Computed values

* LaOsH6 in P-1: r2SCAN meta-GGA largest atomic moment 0.29 μB, magnetisation 0.00 T, lead of parallel spins over the best other order -9 meV per magnetic atom
* LiScS2 in R-3m: r²SCAN+rVV10 density 2.72 g/cm³, energy above competing phases -90 meV/atom, cohesive energy 5.04 eV/atom
* CaZrF6 in C2/c, no spin: r2SCAN meta-GGA density 4.03 g/cm³, cohesive energy 5.76 eV/atom
* CaCr2B6 in Immm: r2SCAN meta-GGA plasmonic quality −ε1/ε2 at 633 nm 0.03, reflectance at 633 nm 50 %, ratio of the second-greatest to the greatest of the three principal plasma energies 0.86
* cerium hafnium nitride (CeHf3N4) in R-3m, rhombohedral: GGA-PBEsol ratio of the highest to the lowest resistivity by direction 1.08, phonon-limited resistivity at 300 K along the best direction 12.54 μΩ cm, resistivity at 300 K of a square wire 8 nm wide 26.0 μΩ cm, Drude lifetime of the electrons at 300 K 14.8 fs, plasma energy in PBEsol 5.01 eV, phonon-limited resistivity at 77 K by Ziman's formula 1.42 μΩ cm
* magnesium chromium oxide (MgCrO4) in Cmcm, orthorhombic: r2SCAN meta-GGA density 3.22 g/cm³, energy above competing phases -82 meV/atom, cohesive energy 5.04 eV/atom
* Li3Br3(ClO2)2 in C2, monoclinic: r²SCAN+rVV10 density 2.72 g/cm³, energy above competing phases 233 meV/atom, cohesive energy 2.73 eV/atom
* La-Pd-Sn compound LaPdSn in P63/mmc, hexagonal: r2SCAN meta-GGA largest atomic moment 0.11 μB, magnetisation 0.07 T, size of the spin polarisation at Fermi level 27 %, lead of parallel spins over the best other order 4.7 meV per magnetic atom
* tin fluoride (SnF) in R-3m, rhombohedral: vdW-DF-cx density 5.68 g/cm³, energy above competing phases 206 meV/atom, states at Fermi level 0.08 per eV per atom
* cesium lanthanum cadmium telluride (CsLaCdTe3) in Cmcm, orthorhombic: r²SCAN+rVV10 (remark: without LO-TO splitting) top optical phonon 161 cm⁻¹
* wurtzite MgSe in P63mc, hexagonal: r²SCAN+rVV10 mass of the electrons' large polaron 0.243 mₑ, Fröhlich coupling α of the electrons 0.71, binding of the electrons' large polaron 30.7 meV, Fröhlich coupling α of the holes 1.68, binding of the holes' large polaron 73.6 meV, mean energy of the longitudinal polar phonons 43 meV
* palladium silicide (Pd3Si) in I4/mcm, tetragonal: r2SCAN meta-GGA energy of formation -0.53 eV per atom [measured: Pd3Si (Pnma): formation enthalpy = -253 kJ/mol (298 K)]
* Ra2H3Br in P-3m1, trigonal: r2SCAN meta-GGA change of the mean refractive index with pressure 19.53 10⁻³ per GPa, largest stress-optic coefficient 10.17 per TPa, largest acousto-optic figure of merit for longitudinal sound 16.1 10⁻¹⁵ s³/kg
* LiGaRh4O8 in F-43m: r2SCAN meta-GGA lattice thermal conductivity in its best direction at 300 K by the Boltzmann equation in r2SCAN 56.17 W/(m K), free path beyond which half of the heat is carried at 300 K by the Boltzmann equation in r2SCAN 220.5 nm, mean lattice thermal conductivity with one isotope of each element at 300 K by the Boltzmann equation in r2SCAN 56.50 W/(m K), share of the heat-carrying phonons' scattering that is by four-phonon collisions at 300 K by the Boltzmann equation in r2SCAN 3 %
* PdSeS in P213, wavelength: 633, thickness: 10: r²SCAN, from the optical spectrum plasma energy of the free electrons 3.44 eV
* mercury bromide (HgBr) in I4/mmm, tetragonal: r²SCAN, averaged at 300 K mean hole mass 0.89 mₑ